Computed values

We ran r²SCAN ΔSCF on the nearest metal to an H on metal at an O vacancy holding one H (charge +1) in non-crystalline In–Ga–Zn oxide with [In]:[Ga]:[Zn] = 3:1:2 (remark: not checked against measurements; a learned potential made the glass; some sites aren't minima in HSE06; some sites include a lasting rearrangement of the glass) and found that its site-to-site variation (1σ) in the In 3d core-level shift across the 9 sites where the atom in question is In is 0.19 eV.
When the metal atom (of those within 4 Å) whose 1s level changes most at interstitial H (charge +1) in amorphous InGaO_x (In/Ga = 3/1) is calculated with HSE06 ΔSCF on r²SCAN geometries (remark: not checked against measurements; a learned potential made the glass; some sites include a lasting rearrangement of the glass), the site-to-site variation (1σ) in the In 3d core-level shift across the 12 sites where the atom in question is In is 0.33 eV.